DFT results

formula  space group  theory  result
Ni3ScLa2Ge4  P-4m2  r2SCAN  occupation n_3d per Ni atom 8.9; occupied Ni 3d band center relative to the Fermi level -1.86 eV; occupation n_4s per Ge atom 1.4; occupied Ge 4s band center relative to the Fermi level -8.59 eV; occupation n_4p per Ge atom 3.1; occupied Ge 4p band center relative to the Fermi level -2.73 eV
Sn4Pd2YbLi  Amm2  r2SCAN  occupation n_5s per Sn atom 1.4; occupied Sn 5s band center relative to the Fermi level -7.55 eV; occupation n_5p per Sn atom 2.7; occupied Sn 5p band center relative to the Fermi level -3.20 eV